## ordered Ge₀.₆₂₅Si₀.₃₇₅ in Cm
optB88-vdW results
average volume per atom: 22.6 Å3/atom

## SnZrS₄ in Pc
SevenNet-l3i5 (machine-learned potential) results
lowest q = 0 optical phonon frequency ν_opt (minus sign if imaginary): 49.35 cm-1

## Al₃As₂Sb in P3m1
GW (G₀W₀@PBE) results
theoretical minimum direct band gap: 1.398 eV

## ScLaS₃ in Pnma
PBEsol results
a-axis lattice constant: 7.158 Å
unit cell dimension b: 9.513 Å
cell length c: 6.457 Å
theoretical density: 4.230 g/cm^3
average nearest-neighbor distance ⟨dNN⟩: 2.586 Å
min. La–1NN distance: 2.842 Å